formula; symmetry; system; method; computed minimum direct band gap [eV]
AlBN2; Cm; -; HSE; 4.037
HfK2Cl2I4; C2/m; under uniaxial strain of +2.4% in the [001] direction, other dimensions fixed; RS-DDH; 4.127